First-principles data

gas-phase electron-impact dissociative ionization InH3(C2H4) + e⁻ → C2H4⁺ + InH3 + 2e⁻ by B2GP-PLYP-D3(BJ)//ωB97X-D3(BJ) (remark: not checked against measurements) → minimum energy thermochemically required for the reaction at 0 K 10.63 eV
gas-phase dissociative electron attachment e⁻ + MoMeF5 → MoF5⁻ + CH3 by B2GP-PLYP-D3(BJ)//ωB97X-D3(BJ) (remark: not checked against measurements) → minimum energy thermochemically required for the reaction at 0 K -2.19 eV
gas-phase electron-impact dissociative ionization Mo(CO)4(PH3) + e⁻ → PH3⁺ + Mo(CO)4 + 2e⁻ by r2SCAN-D4//ωB97X-D3(BJ) (remark: not checked against measurements) → minimum energy thermochemically required for the reaction at 0 K 11.00 eV
the gas-phase dissociative ionization e⁻ + Ru(O)H2 → Ru(O)H⁺ + H + 2 e⁻ by ωB97M-V//ωB97X-D3(BJ) (remark: not checked against measurements; a ground state's spin is unsure) → minimum energy thermochemically required for the reaction at 0 K 11.77 eV
the gas-phase ion-pair formation e⁻ + SiF3(Me-amd) → SiF3⁻ + Me-amd⁺ (rearranged) + e⁻, Me-amd: N,N'-dimethylacetamidinato by PBE0-D3(BJ)//ωB97X-D3(BJ) (remark: not checked against measurements) → minimum energy thermochemically required for the reaction at 0 K 10.48 eV
reaction ZrOI2(g) + e⁻ → ZrOI⁺(g) + I⁻(g) + e⁻ by PBE0-D3(BJ)//ωB97X-D3(BJ) (remark: not checked against measurements) → minimum energy thermochemically required for the reaction at 0 K 7.72 eV
the gas-phase dissociative ionization e⁻ + Si(NCO)3 → Si(NCO)2⁺ + NCO + 2 e⁻ by r2SCAN-D4//ωB97X-D3(BJ) (remark: not checked against measurements) → minimum energy thermochemically required for the reaction at 0 K 12.31 eV
the gas-phase dissociative electron attachment e⁻ + Si(OMe)3(OCH2CF3) → Si(OMe)2(OCH2CF3) + OCH3⁻ by PBE0-D3(BJ)//ωB97X-D3(BJ) (remark: not checked against measurements) → minimum energy thermochemically required for the reaction at 0 K 3.67 eV
the gas-phase dissociative electron attachment e⁻ + MgCl(NHMe) → MgCl + NHMe⁻ by ωB97M-V//ωB97X-D3(BJ) (remark: not checked against measurements) → minimum energy thermochemically required for the reaction at 0 K 2.79 eV
the gas-phase ion-pair formation e⁻ + EtCHO → CH3CHCHO⁺ + H⁻ + e⁻, parent molecule: propanal by B2GP-PLYP-D3(BJ)//ωB97X-D3(BJ) (remark: not checked against measurements) → minimum energy thermochemically required for the reaction at 0 K 11.93 eV
Sr⁺ + H⁻ ion-pair channel in gas-phase electron–SrH collisions by ωB97M-V//ωB97X-D3(BJ) (remark: not checked against measurements) → minimum energy thermochemically required for the reaction at 0 K 6.64 eV
the gas-phase dissociative ionization e⁻ + Ni(CO)(N2) → Ni(N2) + CO⁺ + 2 e⁻ by PBE0-D3(BJ)//ωB97X-D3(BJ) (remark: not checked against measurements) → minimum energy thermochemically required for the reaction at 0 K 16.30 eV
gas-phase DEA channel TaCl4(NC4H8) + e⁻ → TaCl4⁻ + NC4H8, ligand: pyrrolidino by PBE0-D3(BJ)//ωB97X-D3(BJ) (remark: not checked against measurements; a ground state's spin is unsure) → minimum energy thermochemically required for the reaction at 0 K 1.46 eV
the gas-phase dissociative electron attachment e⁻ + InMe(O2CH) → In(O2CH) + CH3⁻ by r2SCAN-D4//ωB97X-D3(BJ) (remark: not checked against measurements) → minimum energy thermochemically required for the reaction at 0 K 0.85 eV
gas-phase DEA reaction IrF5 + e⁻ → IrF4⁻ + F by PBE0-D3(BJ)//ωB97X-D3(BJ) (remark: not checked against measurements) → minimum energy thermochemically required for the reaction at 0 K -2.15 eV
gas-phase dissociative ionization e⁻ + TeH(tBu) → TeH + tBu⁺ + 2 e⁻ by r2SCAN-D4//ωB97X-D3(BJ) (remark: not checked against measurements) → minimum energy thermochemically required for the reaction at 0 K 8.52 eV